Simulation summary

A Ga atom (neighbours O at 1.83, 1.83, 1.85 and 1.90 Å; nearest metal Ga at 2.98 Å; 3.55 Å from the defect) at interstitial H (charge 0; as H on metal; nearest metals Zn at 1.7 Å, Zn at 1.9 Å, Zn at 2.7 Å, In at 2.8 Å and Zn at 2.8 Å) in amorphous phase of In-Ga-Zn-O with 1:3:2 cation stoichiometry was studied in HSE06 on r2SCAN geometries (remark: a learned potential made the glass; this form is never the stable one in HSE06), where its l = 0 component of the spin population in the atom's PAW augmentation sphere equals -0.001 electrons, its p contribution to the atom's net spin in its projector augmented-wave (PAW) sphere equals 0.000 electrons and its spin-up minus spin-down d occupation in the atom's PAW sphere equals 0.001 electrons.
Within HSE06 on r2SCAN geometries, an O atom (neighbours Ga at 1.82 Å (which has 4 O), Zn at 1.88 Å (4 O), Zn at 1.93 Å (4 O); 2.53 Å from the defect) at an O vacancy holding two H (charge +1; as two H on metals; the missing O was bonded to 2 Ga and 1 Zn; nearest metals Ga at 2.0 Å, Zn at 2.0 Å, Ga at 2.4 Å, Zn at 3.1 Å and Ga at 3.2 Å) in gallium zinc oxide (amorphous, 1 Ga per 1 Zn) (remark: a learned potential made the glass; the structure isn't a minimum in HSE06; this form is never the stable one in HSE06) is found to have a l = 0 component of the spin population in the atom's PAW augmentation sphere of 0.003 electrons and a p contribution to the atom's net spin in its projector augmented-wave (PAW) sphere of 0.060 electrons.
Within LAK on r2SCAN geometries, an O atom (neighbours Ga at 1.86 Å (which has 4 O), Zn at 1.95 Å (3 O), In at 2.10 Å (5 O); 2.91 Å from the defect) at an O vacancy (charge +1; the missing O was bonded to 2 Ga and 1 Zn; nearest metals Ga at 1.9 Å, Zn at 1.9 Å, Ga at 1.9 Å, Ga at 3.1 Å and Ga at 3.3 Å) in amorphous phase of In-Ga-Zn-O with 1:2:1 cation stoichiometry (remark: a learned potential made the glass; the structure isn't a minimum in HSE06; this form is never the stable one in HSE06) is found to have a l = 0 component of the spin population in the atom's PAW augmentation sphere of 0.002 electrons and a p contribution to the atom's net spin in its projector augmented-wave (PAW) sphere of 0.032 electrons.
Within LAK on r2SCAN geometries, an H atom (neighbours In at 1.87 Å (which has 4 O), In at 2.11 Å (5 O), In at 2.19 Å (5 O); nearest O at 2.54 and 2.57 Å) at an O vacancy holding two H (charge +1; as two H on metals; the missing O was bonded to 3 In; nearest metals In at 2.1 Å, In at 2.1 Å, In at 2.2 Å, Zn at 3.3 Å and Zn at 3.4 Å) in indium zinc oxide (amorphous, 5 In per 1 Zn) (remark: a learned potential made the glass; the structure isn't a minimum in HSE06; this form is never the stable one in HSE06) is found to have a l = 0 component of the spin population in the atom's PAW augmentation sphere of 0.002 electrons.